We ran r²SCAN+rVV10 on SrAl2S4 (R-3m) and found that its density ρ is 2.75 g/cm^3, its signed distance to the hull of all other phases (positive above) is 245 meV/atom and its cohesion energy is 4.57 eV/atom.